Calculated properties

With PBEsol, we obtain for the (010) surface of NiAsS (space group Pca21) (5.6 Å film) a density of states within about 0.2 eV of the Fermi energy of 0.792 states/eV per atom.
Calculations on a (001)-oriented monoclinic BiGePd surface (space group C2/m) (15.0 Å film) with r2SCAN yield a density of states within about 0.2 eV of the Fermi energy of 0.417 states/eV per atom.
Calculations on monoclinic AgCu₉ (space group C2/m) with vdW-DF3-opt2 yield a density of states within about 0.2 eV of the Fermi energy of 0.297 states/eV per atom.
Calculations on the (110) surface of ScZrRh2 (space group Fm-3m) (11.4 Å film) with HSE06 yield a density of states within about 0.2 eV of the Fermi energy of 0.384 states/eV per atom.
With PBEsol, we obtain for a (11-20)-oriented trigonal Au₂Ge₂MgSr surface (space group P-3m1) (8.9 Å film) (remark: doubtful) a density of states within about 0.2 eV of the Fermi energy of 0.476 states/eV per atom.
Calculations on a (101)-oriented tetragonal MoZr₅ surface (space group P4/mmm) (12.7 Å film) with r2SCAN+SOC (remark: doubtful: the cells may differ in a second way, such as a distortion that only some of them made, so their differences needn't come from the stated change) yield a density of states within about 0.2 eV of the Fermi energy of 1.175 states/eV per atom.
With PBEsol+SOC, we obtain for cubic FeRu₂Ta (space group Fm-3m) a density of states within about 0.2 eV of the Fermi energy of 0.661 states/eV per atom, a maximum site-projected spin moment of 3.135 μB and a magnitude of the largest atomic orbital magnetic moment of 0.087 μB.
Calculations on a (110) film of La3Zn2Al (about 13 Å thick, with In for the outermost Al) with optPBE-vdW yield a density of states within about 0.2 eV of the Fermi energy of 0.873 states/eV per atom.
With HSE06, we obtain for a (110)-oriented orthorhombic MoSiV₂ surface (space group Ama2) (9.6 Å film) a density of states within about 0.2 eV of the Fermi energy of 0.556 states/eV per atom.
With PBEsol, we obtain for a (010)-oriented monoclinic Hf₂Se₃ surface (space group C2/c) (16.7 Å film) a density of states within about 0.2 eV of the Fermi energy of 0.490 states/eV per atom.
With PBEsol, we obtain for a (100)-oriented tetragonal GaRhRuTa surface (space group I-4m2) (10.3 Å film) a density of states within about 0.2 eV of the Fermi energy of 0.682 states/eV per atom.
With r2SCAN, we obtain for the (100) surface of AuZn5 (space group P21/m) (7.7 Å film) a density of states within about 0.2 eV of the Fermi energy of 0.343 states/eV per atom.
Calculations on the (101) surface of CrIr (space group P4/mmm) (4.3 Å film) with WC yield a density of states within about 0.2 eV of the Fermi energy of 1.009 states/eV per atom.
Calculations on a (100)-oriented tetragonal Ru₂Si₂Sm surface (space group I4/mmm) (4.2 Å film) with LDA yield a density of states within about 0.2 eV of the Fermi energy of 3.183 states/eV per atom, a spin polarization around the Fermi energy of 78.02 % and a maximum site-projected spin moment of 5.571 μB.
With r2SCAN, we obtain for the (100) surface of MgPtPd4 (space group Cmmm) (5.9 Å film) a density of states within about 0.2 eV of the Fermi energy of 1.087 states/eV per atom.
Calculations on a (11-20)-oriented hexagonal C₂SV₄Zn surface (space group P-6m2) (6.0 Å film) with N12 yield a density of states within about 0.2 eV of the Fermi energy of 0.888 states/eV per atom.
Calculations on an isolated sheet of monoclinic MoS₂Se₂Ta (space group P2/m) (1 layer) with r2SCAN+SOC yield a density of states within about 0.2 eV of the Fermi energy of 0.439 states/eV per atom.
With r2SCAN+SOC, we obtain for a (110)-oriented cubic BaInSr surface (space group F-43m) (8.6 Å film) a density of states within about 0.2 eV of the Fermi energy of 1.525 states/eV per atom.
Calculations on a (10-11) thin film of MoTa₆ (about 8 Å thick ({653} on the underlying cubic axes)) with vdW-DF2 yield a density of states within about 0.2 eV of the Fermi energy of 1.113 states/eV per atom.
With HSE06, we obtain for the (11-20) surface of NiCo2Ge2 (space group P-6m2) (7.7 Å film) (remark: not the ground state) a density of states within about 0.2 eV of the Fermi energy of 0.257 states/eV per atom, a spin polarization around the Fermi energy of 30.05 % and a maximum site-projected spin moment of 1.916 μB.
With rev-vdW-DF2, we obtain for a (100)-oriented tetragonal Au₃Pd₄Sn surface (space group I4/mmm) (6.3 Å film) a density of states within about 0.2 eV of the Fermi energy of 0.366 states/eV per atom.
Calculations on a (110) film of Co2GaAl (about 8 Å thick, with Hf for the outermost Al) with PBEsol yield a density of states within about 0.2 eV of the Fermi energy of 0.576 states/eV per atom.
Calculations on a (001) thin film of Ge₂MoSi₄Ti₂ (about 13 Å thick (on the ordered crystal's own axes)) with r2SCAN yield a density of states within about 0.2 eV of the Fermi energy of 0.618 states/eV per atom.
With r2SCAN, we obtain for the (10-10) surface of Sc2SiTe (space group R-3m) (6.8 Å film) a density of states within about 0.2 eV of the Fermi energy of 0.767 states/eV per atom.
With mBEEF, we obtain for the (100) surface of CaNiSb2 (space group P4/nmm) (10.8 Å film) (remark: doubtful) a density of states within about 0.2 eV of the Fermi energy of 0.625 states/eV per atom.
With HISS, we obtain for tetragonal Co₄FeNi₄ (space group I4/mmm) a density of states within about 0.2 eV of the Fermi energy of 0.286 states/eV per atom, a spin polarization around the Fermi energy of -36.50 % and a maximum site-projected spin moment of 3.357 μB.
Calculations on the (100) surface of Ag8Sn3 (space group C2/m) (13.6 Å film) with HISS yield a density of states within about 0.2 eV of the Fermi energy of 0.249 states/eV per atom.
Calculations on a (100)-oriented tetragonal Ga₂LaZr₂ surface (space group I4/mmm) (4.3 Å film) with HSE06 yield a density of states within about 0.2 eV of the Fermi energy of 1.322 states/eV per atom.
With HSE06, we obtain for a (001)-oriented orthorhombic C₃MoTi₂ surface (space group Pnma) (13.7 Å film) a density of states within about 0.2 eV of the Fermi energy of 0.266 states/eV per atom.
Calculations on a (001)-oriented orthorhombic C₄OTi₅ surface (space group Immm) (22.8 Å film) with LDA yield a density of states within about 0.2 eV of the Fermi energy of 0.275 states/eV per atom.
Calculations on trigonal Mo₃Nb₄Ru₂ (space group P-3m1) with r2SCAN+rVV10 yield a density of states within about 0.2 eV of the Fermi energy of 0.626 states/eV per atom.
Calculations on a (110)-oriented tetragonal Cu₂Mg₃Rh surface (space group P4/mmm) (11.1 Å film) with v2-sregTM (remark: doubtful) yield a density of states within about 0.2 eV of the Fermi energy of 0.482 states/eV per atom.